Simulation summary

When Cs2LiRhF6 in P-3m1 is calculated with DFT-PBEsol, the elastic constant C33 is 62.88 GPa, the elastic constant C44 is 3.89 GPa, the Poisson's ratio (Hill average) is 0.337, the longitudinal speed of sound in a polycrystal is 2.804 km/s, the transverse speed of sound in a polycrystal is 1.390 km/s and the elastic Debye temperature is 180.6 K.

When ZnSn2Mg3O6 in Pm is calculated with mTASK, the calculated band gap is 3.0 eV.

When SrMgTiPt2 in I-4m2 is calculated with DFT-PBEsol, the resistivity times mean free path, ρλ (in the basal plane) is 16.77 10⁻¹⁶ Ω m², the resistivity times mean free path, ρλ (along c) is 24.34 10⁻¹⁶ Ω m², the Poisson's ratio (Hill average) is 0.364, the longitudinal speed of sound in a polycrystal is 3.889 km/s, the transverse speed of sound in a polycrystal is 1.799 km/s and the elastic Debye temperature is 219.8 K.

We ran DFT-PBEsol on Li2AlF5 in P4/mmm and found that its lowest optical phonon at the zone centre (negative if imaginary) is -266.0 cm⁻¹, its mean electronic relative permittivity is 1.874, its long-wavelength refractive index (mean over directions) is 1.369 and its birefringence (extraordinary less ordinary index) is 0.028.

When Sc4Se3SCl4 in Fmm2 (-2% biaxial strain in the (001) plane) is calculated with DFT (LDA), the volume is 22 Å³ per atom.

When Cu2BaGeS4 in P3121 (+0.8% biaxial strain in the (0001) plane) is calculated with MACE-MPA-0 (machine-learned potential), the energy relative to the unstrained cell is 0.829 meV/atom and the mean in-plane stress, positive in tension is 0.741 GPa.

When Sn3S2BrCl in Cm is calculated with PET-OMat-S (machine-learned potential), the volume is 32 Å³ per atom.

We ran DFT (LDA) on Hg3K6O in C2/m (at 3 GPa) and found that its density of states within about 0.2 eV of the Fermi level is 0.501 states/eV per atom.

When CrB-type YSi in Cmcm (-1.5% uniaxial strain along [010]) is calculated with CHGNet 0.3.0 (machine-learned potential), the energy relative to the unstrained cell is 0.876 meV/atom and the uniaxial stress, positive in tension is -0.807 GPa.

When BaPt3 in R-3m is calculated with DFT-PBEsol, the shear modulus (Hill average) is 35.47 GPa, the Young's modulus (Hill average) is 93.76 GPa, the elastic constant C11 is 281.1 GPa, the elastic constant C12 is 82.87 GPa, the elastic constant C13 is 4.30 GPa and the elastic constant C33 is 130.2 GPa.

We ran DFT-HSE06 on Cd2SiO4 in I-42d (on the lattice of Zn2SiO4) and found that its calculated smallest direct gap is 3.476 eV.

We ran DFT (LDA) on MoZr2 in Fmmm and found that its density of states within about 0.4 eV of the Fermi level is 1.432 states/eV per atom.

We ran DFT-PBEsol on NbTiB4 in Pmma (2 + 2 superlattice) and found that its electron-phonon coupling constant λ is 0.351 and its electrons' mean free path at 300 K is 12.44 nm.

When Rb2SeO2F4 in I4/mmm is calculated with DFT-r2SCAN (remark: doubtful), the hole mass (harmonic mean over directions) is 6.176 m_e.

We ran DFT-r2SCAN on SnSc2ZnN4 in I-4 and found that its formation energy is -1.0 eV per atom.

When TlRbSe in R3m is calculated with r2SCAN+D3(BJ)-ATM, the calculated band gap is 1.7 eV.

When Ta2SiGe in Amm2 is calculated with DFT-PBEsol (remark: without LO-TO splitting), the highest zone-center phonon frequency is 380 cm⁻¹.

We ran BLYP+D3(BJ) on ZnSiN2 in R3m (-1.5% biaxial strain in the (10-10) plane) and found that its volume is 10 Å³ per atom.

When Au2Ge2BiSb in Pm (-0.5% uniaxial strain along [001]) is calculated with r2SCAN+SOC, the density of states within about 0.2 eV of the Fermi level is 0.430 states/eV per atom.

When Zn4O3S in I-42m (at 4 GPa) is calculated with optB88-vdW, the volume is 14 Å³ per atom.

We ran DFT-r2SCAN on CdHgS2 in I-42d (+1% biaxial strain in the (100) plane) and found that its energy relative to the unstrained cell is 0.669 meV/atom and its mean in-plane stress, positive in tension is 0.414 GPa.

When Pt3Ta5 in Cmmm is calculated with BEEF-vdW, the volume is 17 Å³ per atom.

We ran TPSSh on GaAlB2N4 in Cm (-1.6% biaxial strain in the (100) plane) and found that its calculated band gap is 4.7 eV.

We ran rev-vdW-DF2 on 1T-PdSe2 (at 15 GPa) and found that its lowest optical phonon at the zone centre (negative if imaginary) is 127.0 cm⁻¹.